r2SCAN meta-GGA predicts that HfZr₃C₂S₂ (P3m1) has a main component V_zz of the EFG tensor at Hf of 3.53 ×10²¹ V/m², a η_Q(Hf) of 0.00, a Hf quadrupolar coupling constant C_Q (absolute value) of 288 MHz and a highest-frequency Hf NQR line of 61.6 MHz.
HSE06 hybrid DFT gives ordered K₀.₄Li₀.₆I (C2/m) a calculated VBM–CBM gap of 5.0 eV.
HSE06 hybrid DFT predicts that KRaAmWO₆ (F4̄3m) has a calculated min. direct gap of 2.28 eV.
r2SCAN+rVV10 gives (NH₄)₂TiF₆ (P3̄m1) a ⟨V_Bader⟩(N) of 13.8 Å3, a ⟨V_Bader⟩(H) of 2.3 Å3, a ⟨V_Bader⟩(Ti) of 6.4 Å3 and a ⟨V_Bader⟩(F) of 14.2 Å3.
r2SCAN+U shifted to the HSE06 gap gives PbMn2F8 (I-42m) a RI at 589 nm (polarization ⊥ c) of 1.71 and a real part of the refractive index for E ∥ c at 589 nm of 1.76.
HSE06 hybrid DFT gives Ba₂Cu₃O₄Br₂ (I4/mmm) a calculated min. direct gap of 3.13 eV.
r2SCAN meta-GGA predicts that Co₂Ni₅Pt₄ (C2/m) has a V/N of 13 Å^3/atom.
HSE06 hybrid DFT predicts that Pb₂RhF₇ (P2₁/c) has a calculated min. direct gap of 3.91 eV, a calculated electronic band gap E_g with SOC included of 3.79 eV and a calculated smallest same-k valence-to-conduction gap with SOC of 3.79 eV.